Simulation summary

Within HSE06, RuTaTe₄ (Pmn2₁, no. 31) (relaxed using the r2SCAN functional, a the shortest axis and c the longest) (remark: without dispersion, so weakly bound layers or chains may lie too far apart) is found to have a product ρλ of resistivity and mean free path (constant mean free path, along a) of 20.4 ×10⁻¹⁶ Ω m², a product ρλ of resistivity and mean free path (constant mean free path, along b) of 208 ×10⁻¹⁶ Ω m², a product ρλ of resistivity and mean free path (constant mean free path, along c) of 204 ×10⁻¹⁶ Ω m² and a product ρλ of resistivity and mean free path (constant mean free path, from the conductivity's mean over directions) of 51.0 ×10⁻¹⁶ Ω m². wurtzite-structure Al₀.₆₇Sc₀.₃₃N with 8.33% of its cation sites occupied by Ga ((0001) layer, +3% biaxial strain, one quasi-random Al₂₈Sc₁₆Ga₄N₄₈ structure, lowest polarization-inversion path found with no constraint on the path, 48 formula units) was studied in r2SCAN (remark: not checked against measurements), where its switching barrier equals 46.9 meV per formula unit. An O atom (bonded to 4 Zn at 1.91 to 2.02 Å) (the lower in coupling of 2 such) in amorphous gallium zinc oxide with an atomic Ga:Zn ratio of 1:5 (sample 2, generated by quenching, no defect introduced) was studied in LAK on r2SCAN geometries (remark: such values missed their lab check; a learned potential made the glass), where its quadrupole coupling C_Q of ¹⁷O equals -1.79 MHz. the reaction Ni(CH2CHCH2)* → Ni(CH2CHCH)* + H* on Al/Ni-terminated NiAl(110) precovered with 6.4 Al(CH3) per nm² (0.94 nm² cell) was studied in optB88-vdW//rev-vdW-DF2 (remark: the same calculation in rev-vdW-DF2 missed its lab check on clean surfaces' barriers; the layer rearranges into a higher form than its reference, and a lower one may exist), where its activation barrier from the adsorbed reactant equals 1.27 eV and its energy of the transition state less that on the clean surface, both relative to the gas equals 0.17 eV. Within HSE06-D3(BJ)//r2SCAN+rVV10 with a ωB97M-V cluster correction, the etch step (*O)3SiH + HF(g) + H2O(g) → (*O)3SiF + H2(g) + H2O(g) (HF replacing H, with H2O as the proton's relay) on α-cristobalite SiO2(101) with 4.9 single silanols per nm² (1.63 nm² cell) (remark: r2SCAN+rVV10 missed its lab check on barriers) is found to have an activation barrier (from the adsorbed state) of 1.42 eV, a transition-state energy (relative to the separated reactants) of 0.18 eV and a reverse barrier (from the adsorbed products) of 2.31 eV. An In atom (bonded to 6 O at 2.09 to 2.31 Å) in amorphous In-Ga-Zn-O (In:Ga:Zn = 2:3:1) (sample 1, generated by quenching, no defect introduced) was studied in r2SCAN (remark: such values missed their lab check, which had only other elements; a learned potential made the glass), where its quadrupole coupling C_Q of ¹¹⁵In equals 217 MHz and its field-gradient asymmetry η equals 0.11. Within RPBE on rescaled PBEsol geometries, a free-standing (100) slab, 0.78 nm thick, of Pt (Fm3̄m, no. 225) (4-layer slab) is found to have a density of states at the Fermi level of 1.97 states/(eV atom). Within r2SCAN+rVV10, ZrO₂ (polar orthorhombic Pca2₁) doped with Cd on 3.12% of the cation sublattice and charge-balanced by vacancies on 1.56% of O sites (relaxed lattice parameters and positions (zero stress), one Zr₃₁CdO₆₃ SQS, no configurational averaging) (remark: not checked against measurements) is found to have a lattice constant a of 5.271 Å, a lattice constant b of 5.061 Å and a lattice constant c of 5.101 Å. electron-impact ion-pair formation from gas-phase CF₃CH₂I producing CF₃⁻ and CH₂I⁺ (parent molecule: 1,1,1-trifluoro-2-iodoethane) was studied in ωB97M-V//ωB97X-D3(BJ) (remark: not checked against measurements), where its thermochemical threshold energy at 0 K equals 10.70 eV. Within PBE0-D3(BJ)//ωB97X-D3(BJ), gaseous SnH2Cl (name: chlorodihydridotin) (remark: not checked against measurements) is found to have a vertical ionization energy of 8.76 eV, an adiabatic ionization energy of 7.86 eV, a vertical electron affinity of 1.80 eV, an adiabatic electron affinity of 2.48 eV and an anion vertical detachment energy of 2.94 eV. Within r2SCAN+rVV10//PBE0-D3(BJ), the gas-phase reaction Nb(CH3)3Cl2 → Nb(CH3)2Cl2 + CH3 (remark: not checked against measurements) is found to have a reaction enthalpy at 298 K of 191.5 kJ/mol. Within r2SCAN+rVV10 on rescaled rev-vdW-DF2 geometries, O absorbed interstitially just under the (111) surface of Cu (weakest-bound of 3 O_ads per cell (5.9 nm⁻²) taken to its lowest-energy O_sub site ≤ 2.15 Å deep, the rest remaining O_ads) (remark: the same calculation in rev-vdW-DF2 missed its lab check on pure metals; a host atom moved far off its site) is found to have an energy relative to O on the surface of 0.90 eV.